Computed values

formula & case & theory & remark & result \\
\hline
reaction SiH3I* → SiH3* + I* on Si-terminated ZrSi2(021) (axes c < a < b) & - & optB88-vdW//rev-vdW-DF2 & the same calculation in rev-vdW-DF2 missed its lab check & activation energy (E$_a$) relative to the adsorbed reactant state 0.04 eV; TS energy vs. gas-phase reactant -0.55 eV \\
fragmentation of BHN(C(CH$_3$)(NCH(CH$_3$)$_2$))(CH(CH$_3$)$_2$) adsorbed on Co(0001) into the surface species BH and N,N'-diisopropylacetamidinate & iPr-amd: N,N'-diisopropylacetamidinate & RPBE//rev-vdW-DF2 & not checked against measurements & energy change of the surface reaction, each species adsorbed on its own 0.99 eV \\